DFT results

r2SCAN+rVV10 predicts that the ligand transfer F* + SnCl4 → Cl* + SnFCl3, which hands Cl to a top Zr atom (originally bonded to 6 F) on β-phase ZrF4(-111) (periodic surface cell, 1.80 nm² in area) (remark: the saddle may be that of another motion) has a Bader charge of the reacting Zr atom at the transition state of 2.82 e, a Bader charge of the reacting F atom at the transition state of -0.74 e, a Bader charge of the reacting Sn atom at the transition state of 2.24 e and a Bader charge of the reacting Cl atom at the transition state of -0.60 e.